Computed values

compound; symmetry; theory; wavelength (dip in reflectance) [nm]; reflectance (dip in reflectance) [%]
AgCaSr2Ba; P4/mmm; r2SCAN meta-GGA; 440; 44
La3PdPt2In3; P-62m; r2SCAN meta-GGA; 420; 41